Calculated properties

A neutral I vacancy (site 2 of 2) in Sn3Br2I4 (P-3m1) (36-atom cell) was studied in PBEsol (remark: doubtful: the moment doesn't fit the electron count, so bands are partly filled on this k-mesh), where its calculated largest gap near EF equals 0.368 eV and its calculated occupied-unoccupied gap equals 0.000 eV. A (0001)-oriented surface of Mg3YCu3 (P6_3/m, hexagonal) (4.4 Å film) was studied in LDA (remark: doubtful: it includes the strain energy of another functional's geometry), where its surface energy γ equals 1.37 J/m2. Within HSE06, a (11-20)-oriented surface of Ni3Cu2Ga (P-3m1, trigonal) (7.9 Å film) is found to have a calculated band gap Eg of 0.00 eV. Within GW (G0W0 from HSE06), Zn3S2Te (Imm2) is found to have a calculated largest gap near EF of 2.587 eV and a calculated occupied-unoccupied gap of 2.587 eV. A (001)-oriented surface of VNbO4 (I4_1/a, tetragonal) (7.6 Å film) was studied in r2SCAN+D3(BJ)-ATM, where its highest spin moment of any atom equals 1.574 μB. A (100)-oriented surface of ordered Mg0.5Zn0.5O (P4/nmm, tetragonal) (9.0 Å film) was studied in LDA, where its electron affinity χ equals 4.29 eV. BaCu (R-3m, rhombohedral) was studied in PBEsol+D3(BJ) (remark: doubtful: the average over energy may be far from the value at the Fermi level itself, and can even change the other way), where its near-Fermi-level density of states (DOS, window half-width ≈ 0.4 eV) equals 0.780 states/eV per atom. AsP (C2/m, monoclinic) was studied in vdW-DF (remark: doubtful: it includes the strain energy of another functional's geometry), where its ΔEf equals 0.09 eV atom⁻¹. A (11-20)-oriented surface of SrIrZnSn (R3m, rhombohedral) (4.4 Å film) was studied in HSE06 (remark: doubtful), where its near-Fermi-level density of states (DOS, window half-width ≈ 0.2 eV) equals 0.295 states/eV per atom. Within r2SCAN, an As-on-Zn substitution (As_{Zn}) in stannite-type Cu2ZnSiTe4 (1 in 4) (remark: doubtful) is found to have a cell spin magnetic moment of 0.111 μB and a highest spin moment of any atom of 0.040 μB. An Au-on-Cu substitution (Au_{Cu}) in CaCu2O3 (Pmmn, orthorhombic) (1 in 16) was studied in BEEF-vdW (remark: doubtful: it includes the strain energy of another functional's geometry), where its substitution energy E_sub equals 1.24 eV. Within GAM, the (001) surface of PuSi (Pnma) (8.4 Å film) is found to have a magnetic moment per atom of 3.06 μB per atom.